Computed values

formula & symmetry & system & theory & result \\
\hline
calcium monoaluminate & P2_1/m, No. 11 & Al 2p core electrons, reference: aluminium, in space group 225 & DFT (r2SCAN) & binding energy from the valence band top 71.88 eV; binding energy shift -0.82 eV; initial state part of the shift -3.23 eV; screening part of the shift 2.41 eV \\
LaY3O6 (lanthanum yttrium oxide) & Ia-3, No. 206 & O 1s core electrons & hybrid DFT (HSE06) & binding energy from the valence band top 526.02 eV \\
chalcopyrite silver gallium disulfide & - & S 2p3/2 core electrons & hybrid DFT (HSE06) & binding energy from the valence band top 160.75 eV \\
BaTeF6 & Fdd2, No. 43 & Te 3d5/2 core electrons & hybrid DFT (HSE06) & binding energy from the valence band top 571.51 eV \\